Simulation summary

Calculations on Cs8Sm7YGe8Se32 (space group P1, #1) with HSEsol yield a mean atomic volume of 30.9 Å³ per atom.
With r²SCAN, we obtain for LaPt2Al2 (space group I4/mmm, #139) a mean atomic volume of 19.6 Å³ per atom.
With r²SCAN, we obtain for MgBe2Se3 (space group Cc, #9) a mean atomic volume of 19.9 Å³ per atom.
Calculations on Zr4ZnGa3 (space group Pmm2) with r²SCAN yield a mean atomic volume of 19.2 Å³ per atom.
With r2SCAN+rVV10, we obtain for CsAg (space group R-3m, #166) a mean atomic volume of 50.2 Å³ per atom.
Calculations on YPt5As (space group P4/mmm, #123) with r²SCAN yield a mean atomic volume of 17.0 Å³ per atom.
Calculations on Hf3Cu4Si2 (space group P-62m, #189) with r²SCAN yield a mean atomic volume of 14.9 Å³ per atom.
Calculations on Bi2Se2S (space group R-3m, #166) with r2SCAN+D4 yield a mean atomic volume of 28.3 Å³ per atom.
Calculations on GdFe2Ge2 (space group I4/mmm, #139) with r²SCAN yield a mean atomic volume of 16.9 Å³ per atom.
With r2SCAN+rVV10, we obtain for Hf3Ti7Ga3Sb3 (space group P-62m, #189) a mean atomic volume of 18.2 Å³ per atom.
With r2SCAN+U, we obtain for SrCa3V4O12 (space group Pm) a mean atomic volume of 11.0 Å³ per atom.
With r2SCAN+U, we obtain for Ba16Mn7SnO32 (space group C2/m, #12) a mean atomic volume of 14.9 Å³ per atom.